DFT results

Hf4ZrC2N3(100) surface (#12), 14.0 Å thick film by r2SCAN => mean density of states in a window of roughly ±0.2 eV centred on EF 0.246 states/eV per atom
SrPdP(11-20) surface (#187), 10.2 Å thick film by LDA => mean density of states in a window of roughly ±0.2 eV centred on EF 0.580 states/eV per atom
Ti3In2Se6 (C2/m), (010) surface, 10.6 Å film by GAM => mean density of states in a window of roughly ±0.2 eV centred on EF 0.608 states/eV per atom
Hf4In2BN (P-3m1), (10-10) surface, 8.6 Å film by HSE06 => mean density of states in a window of roughly ±0.2 eV centred on EF 0.436 states/eV per atom
AuAg4(110) surface (#87), 9.1 Å thick film by rMGGAC => mean density of states in a window of roughly ±0.2 eV centred on EF 0.308 states/eV per atom
Hf6AgSb2, (10-10) slab, approximately 13 Å thick, indexed in the ordered unit cell, with Sc on the outermost Hf sites by r2SCAN => mean density of states in a window of roughly ±0.2 eV centred on EF 0.827 states/eV per atom
Rh2AsSb(001) surface (#14), 14.4 Å thick film by PBEsol => mean density of states in a window of roughly ±0.2 eV centred on EF 0.575 states/eV per atom
Sc4RhPd2Ga (#166) by HSE06 => mean density of states in a window of roughly ±0.2 eV centred on EF 0.365 states/eV per atom
Mn3N2, (101) slab, ~11 Å thick by PBEsol (remark: not the ground state; doubtful) => mean density of states in a window of roughly ±0.2 eV centred on EF 0.838 states/eV per atom, spin polarisation near the Fermi level 11.87 %, maximum site-projected spin moment 2.172 μB
Au6In3Sb2(001) surface (#14), 9.8 Å thick film by r2SCAN (remark: doubtful: the cells may differ in a second way, such as a distortion that only some of them made, so their differences needn't come from the stated change) => mean density of states in a window of roughly ±0.2 eV centred on EF 0.366 states/eV per atom
NbWMo, (110) film, about 8 Å thick ({10-10} on the underlying hexagonal axes), with Co for the outermost W by MS-PBEl => mean density of states in a window of roughly ±0.2 eV centred on EF 0.940 states/eV per atom
Fe2Zr3Si4(010) surface (#12), 3.9 Å thick film by HISS => mean density of states in a window of roughly ±0.2 eV centred on EF 0.401 states/eV per atom
HfNbMn2(110) surface (#123), 8.7 Å thick film by LDA => mean density of states in a window of roughly ±0.2 eV centred on EF 1.109 states/eV per atom, spin polarisation near the Fermi level -25.87 %, maximum site-projected spin moment 1.414 μB
YAu(100) surface (#63), 9.2 Å thick film by r2SCAN => mean density of states in a window of roughly ±0.2 eV centred on EF 0.603 states/eV per atom
Ba3AuAg3(100) surface (#12), 11.2 Å thick film by rMS-RPBEl => mean density of states in a window of roughly ±0.2 eV centred on EF 0.606 states/eV per atom
Sr2Rh (Fm-3m), (311) surface, 10.9 Å film by PBEsol (remark: doubtful: the cells may differ in a second way, such as a distortion that only some of them made, so their differences needn't come from the stated change) => mean density of states in a window of roughly ±0.2 eV centred on EF 0.690 states/eV per atom
AlTiSiN(11-20) surface (#186), 7.1 Å thick film by SOGGA (remark: doubtful: the cells may differ in a second way, such as a distortion that only some of them made, so their differences needn't come from the stated change) => mean density of states in a window of roughly ±0.2 eV centred on EF 0.478 states/eV per atom
Nb2MoGa2(100) surface (#127), 6.7 Å thick film by MVS => mean density of states in a window of roughly ±0.2 eV centred on EF 0.769 states/eV per atom
BaFeSi3(100) surface (#107), 10.6 Å thick film by PBEsol => mean density of states in a window of roughly ±0.2 eV centred on EF 0.751 states/eV per atom, spin polarisation near the Fermi level -29.86 %, maximum site-projected spin moment 2.104 μB
MnAl2Ge, (001) slab, approximately 8 Å thick, indexed in the ordered unit cell, with In on the outermost Al sites by PBEsol => mean density of states in a window of roughly ±0.2 eV centred on EF 0.709 states/eV per atom, spin polarisation near the Fermi level -60.62 %, maximum site-projected spin moment 2.318 μB
YAuSi(001) surface (#62), 7.7 Å thick film by r2SCAN => mean density of states in a window of roughly ±0.2 eV centred on EF 0.560 states/eV per atom
Pd3Au(100) surface (#139), 3.9 Å thick film by HSE06 => mean density of states in a window of roughly ±0.2 eV centred on EF 0.555 states/eV per atom
LaCu2Zn4 (I4/mmm) by MS-B86bl => mean density of states in a window of roughly ±0.2 eV centred on EF 0.286 states/eV per atom
Ca2Au2AsSb (#156) by PBEsol => mean density of states in a window of roughly ±0.2 eV centred on EF 0.068 states/eV per atom, arithmetic mean of the Voigt and Reuss shear moduli 30.19 GPa, VRH Young's modulus 77.08 GPa, C11 145.3 GPa, C12 82.12 GPa, C13 33.01 GPa
Ta3WSe8 (#8), nanosheet, 1-layer-thick film by HSE06+D3(BJ) => mean density of states in a window of roughly ±0.2 eV centred on EF 0.325 states/eV per atom
ScHfN(11-20) surface (#156), 6.4 Å thick film by r2SCAN => mean density of states in a window of roughly ±0.2 eV centred on EF 0.849 states/eV per atom
α-ZrSi(110) surface, 9.9 Å thick film by r2SCAN => mean density of states in a window of roughly ±0.2 eV centred on EF 0.397 states/eV per atom
TiIrAu (C2/m), (100) surface, 4.4 Å film by optB88-vdW (remark: doubtful) => mean density of states in a window of roughly ±0.2 eV centred on EF 0.586 states/eV per atom
Ta4Nb(001) surface (#87), 11.5 Å thick film by HSE06 => mean density of states in a window of roughly ±0.2 eV centred on EF 0.769 states/eV per atom
BaPd2Ga (P63/mmc), (10-10) surface, 7.6 Å film by r²SCAN+SOC (remark: doubtful) => mean density of states in a window of roughly ±0.2 eV centred on EF 0.625 states/eV per atom
PdZn3 (I4/mmm), (100) surface, 9.2 Å film by HSE06 => mean density of states in a window of roughly ±0.2 eV centred on EF 0.271 states/eV per atom
CrRh2 (I4/mmm) by r2SCAN => mean density of states in a window of roughly ±0.2 eV centred on EF 0.912 states/eV per atom, average band velocity magnitude at EF 4.739 10⁵ m/s